Simulation summary

1. YCu$_{2}$Si$_{2}$ (space group I4/mmm), (100) face, slab thickness = 5.9 Å: r2SCAN avg. NN distance r$_{NN}$ 2.462 Å, film thickness (nucleus to nucleus) 4.237 Å, smallest interatomic separation 2.314 Å
2. WMn$_{2}$Si (space group Fm$\bar{3}$m), (110) face, slab thickness = 6.1 Å: PBEsol avg. NN distance r$_{NN}$ 2.440 Å, film thickness (nucleus to nucleus) 4.250 Å, smallest interatomic separation 2.412 Å
3. RbIF (space group I4/mmm), (101) face, slab thickness = 8.1 Å: r2SCAN avg. NN distance r$_{NN}$ 2.577 Å, film thickness (nucleus to nucleus) 6.011 Å, smallest interatomic separation 2.320 Å
4. CaCd2 (space group P63/mmc), (10-10) surface, 10.3 Å film: r2SCAN avg. NN distance r$_{NN}$ 3.071 Å, film thickness (nucleus to nucleus) 9.087 Å, smallest interatomic separation 2.918 Å
5. Co2PtNi3 (space group Amm2), (010) surface, 6.4 Å film: PBEsol avg. NN distance r$_{NN}$ 2.371 Å, film thickness (nucleus to nucleus) 5.214 Å, smallest interatomic separation 2.309 Å
6. ScTi4In5 (space group P4/mmm), (110) surface, 8.5 Å film: r2SCAN avg. NN distance r$_{NN}$ 2.935 Å, film thickness (nucleus to nucleus) 6.910 Å, smallest interatomic separation 2.865 Å
7. Au3Sn2Sb2 (space group C2/m), (110) surface, 8.1 Å film: PBEsol avg. NN distance r$_{NN}$ 2.725 Å, film thickness (nucleus to nucleus) 6.315 Å, smallest interatomic separation 2.667 Å
8. Ag$_{5}$Al (space group P$\bar{6}$2m), (10$\bar{1}$0) face, slab thickness = 12.8 Å: r2SCAN avg. NN distance r$_{NN}$ 2.778 Å, film thickness (nucleus to nucleus) 11.40 Å, smallest interatomic separation 2.715 Å
9. Ag2GeS2Te (space group Imm2), (100) surface, 4.1 Å film: HSE06 avg. NN distance r$_{NN}$ 2.315 Å, film thickness (nucleus to nucleus) 2.702 Å, smallest interatomic separation 2.146 Å
10. TiVZn$_{4}$ (space group P4/mmm), (101) face, slab thickness = 10.6 Å: r2SCAN avg. NN distance r$_{NN}$ 2.601 Å, film thickness (nucleus to nucleus) 9.819 Å, smallest interatomic separation 2.445 Å
11. Hf$_{5}$VRu$_{4}$ (space group P4/mmm), (110) face, slab thickness = 4.5 Å: r2SCAN (remark: not the ground state; doubtful) avg. NN distance r$_{NN}$ 2.609 Å, film thickness (nucleus to nucleus) 2.280 Å, smallest interatomic separation 2.585 Å
12. Ca2AlSi (space group Amm2), (010) surface, 11.1 Å film: r2SCAN avg. NN distance r$_{NN}$ 2.804 Å, film thickness (nucleus to nucleus) 9.206 Å, smallest interatomic separation 2.456 Å
13. cadmium telluride (space group P4$_{2}$/mnm), (001) face, slab thickness = 11.5 Å: r2SCAN avg. NN distance r$_{NN}$ 2.772 Å, film thickness (nucleus to nucleus) 9.732 Å, smallest interatomic separation 2.739 Å
14. Ti$_{5}$ZnGa$_{2}$ (space group I4/mmm), (100) face, slab thickness = 9.9 Å: r2SCAN avg. NN distance r$_{NN}$ 2.731 Å, film thickness (nucleus to nucleus) 8.190 Å, smallest interatomic separation 2.673 Å
15. strontium pyrotantalate (space group C2/m), (110) face, slab thickness = 11.2 Å: HSE06 avg. NN distance r$_{NN}$ 1.956 Å, film thickness (nucleus to nucleus) 10.01 Å, smallest interatomic separation 1.817 Å
16. CaIrSn$_{3}$ (space group I4mm), (100) face, slab thickness = 4.7 Å: r2SCAN avg. NN distance r$_{NN}$ 2.718 Å, film thickness (nucleus to nucleus) 4.041 Å, smallest interatomic separation 2.578 Å
17. barium oxide (space group P6$_{3}$/mmc), (10$\bar{1}$0) face, slab thickness = 15.6 Å: HSE06 avg. NN distance r$_{NN}$ 2.567 Å, film thickness (nucleus to nucleus) 13.07 Å, smallest interatomic separation 2.526 Å
18. Zn2PAt (space group I-42d), (110) surface, 8.5 Å film: HSE06 avg. NN distance r$_{NN}$ 2.391 Å, film thickness (nucleus to nucleus) 7.266 Å, smallest interatomic separation 2.247 Å
19. Cu$_{3}$Al (space group P3m1), (11$\bar{2}$0) face, slab thickness = 4.0 Å: r2SCAN avg. NN distance r$_{NN}$ 2.443 Å, film thickness (nucleus to nucleus) 3.013 Å, smallest interatomic separation 2.340 Å
20. Zr$_{2}$TaSi$_{2}$ (space group P4/mbm), (100) face, slab thickness = 6.8 Å: r2SCAN avg. NN distance r$_{NN}$ 2.599 Å, film thickness (nucleus to nucleus) 5.591 Å, smallest interatomic separation 2.444 Å
21. B19′ TiPd, (010) face, slab thickness = 13.6 Å: r2SCAN avg. NN distance r$_{NN}$ 2.651 Å, film thickness (nucleus to nucleus) 11.29 Å, smallest interatomic separation 2.602 Å
22. MnAl2 (space group Fddd), (010) surface, 7.9 Å film: PBEsol avg. NN distance r$_{NN}$ 2.513 Å, film thickness (nucleus to nucleus) 7.097 Å, smallest interatomic separation 2.481 Å
23. CdTiTeO$_{6}$ (space group P312), (11$\bar{2}$0) face, slab thickness = 7.7 Å: HSE06 avg. NN distance r$_{NN}$ 1.894 Å, film thickness (nucleus to nucleus) 7.119 Å, smallest interatomic separation 1.683 Å
24. D019 WIr$_{3}$, (0001) face, slab thickness = 6.6 Å: r2SCAN avg. NN distance r$_{NN}$ 2.649 Å, film thickness (nucleus to nucleus) 4.314 Å, smallest interatomic separation 2.647 Å
25. K2TlVSe4 (space group I-42m), (001) surface, 11.4 Å film: r2SCAN avg. NN distance r$_{NN}$ 2.605 Å, film thickness (nucleus to nucleus) 10.39 Å, smallest interatomic separation 2.245 Å
26. Pb$_{3}$SnSe$_{2}$Te$_{2}$ (space group Cm), (010) face, slab thickness = 4.4 Å: HSE06 avg. NN distance r$_{NN}$ 2.856 Å, film thickness (nucleus to nucleus) 2.375 Å, smallest interatomic separation 2.721 Å
27. Ti$_{3}$W$_{3}$Al$_{2}$ (space group R32), (10$\bar{1}$0) face, slab thickness = 8.2 Å: r2SCAN avg. NN distance r$_{NN}$ 2.569 Å, film thickness (nucleus to nucleus) 6.809 Å, smallest interatomic separation 2.497 Å
28. Cu2GeS3 (space group Imm2), (010) surface, 5.5 Å film: r2SCAN avg. NN distance r$_{NN}$ 2.200 Å, film thickness (nucleus to nucleus) 3.857 Å, smallest interatomic separation 2.194 Å
29. LaRhAsF (space group P4/nmm), (101) face, slab thickness = 3.6 Å: r2SCAN avg. NN distance r$_{NN}$ 2.378 Å, film thickness (nucleus to nucleus) 3.577 Å, smallest interatomic separation 2.353 Å
30. RbSbS2 (space group P-1), (001) surface, 11.5 Å film: HSE06 avg. NN distance r$_{NN}$ 2.626 Å, film thickness (nucleus to nucleus) 9.723 Å, smallest interatomic separation 2.334 Å
31. TaW$_{4}$Mo$_{5}$ (space group P4/mmm), (101) face, slab thickness = 9.3 Å: r2SCAN avg. NN distance r$_{NN}$ 2.624 Å, film thickness (nucleus to nucleus) 8.382 Å, smallest interatomic separation 2.548 Å
32. Ti$_{2}$Pd$_{2}$Ag, slab model of the (100) surface, ca. 15 Å thick, in the ordered crystal's own setting, outermost Pd sites occupied by Au: PBEsol avg. NN distance r$_{NN}$ 2.650 Å, thickness between the outermost atoms 13.53 Å, distance from a substituted site to the nearest host atom in the film 2.734 Å